With PBEsol on HSE06 geometries, we obtain for the complex formed by a substitutional Te atom and a substitutional Sb atom in elemental silicon (q = 0, S = 1/2, approximately C_3v symmetry) (remark: the cell is far too small for this state) an integrated spin density summed over all Sb sites of 0.01 electrons, an integrated spin density summed over all Si sites of 0.96 electrons and an integrated spin density summed over all Te sites of 0.03 electrons.